Computed values

r2SCAN predicts that In4Bi3N in P-43m (remark: doubtful: the cell and its end members may not have kept one structure) has a ΔE_mix vs. F-43m InN and F-43m InBi of 223.1 meV/atom.